Calculated properties

C22H12Te4 (P-1) | rev-vdW-DF2 (remark: doubtful) | mean electron mass: 2.78 electron masses
Co3CuAl2 (P3m1), at 4.5 GPa | optB86b-vdW (remark: doubtful) | density of states within about 0.2 eV of the Fermi level: 0.971 states/eV per atom | spin polarisation near the Fermi level: -16.97 % | largest spin moment on one atom: 1.099 μB
Y3CoAlS7 (#173) | r²SCAN | net moment: 0.2 μB per atom
BaIrRhO6 (P312), at 4 GPa | vdW-DF-C09 (remark: doubtful: the average over energy may be far from the value at the Fermi level itself, and can even change the other way) | density of states within about 0.2 eV of the Fermi level: 0.624 states/eV per atom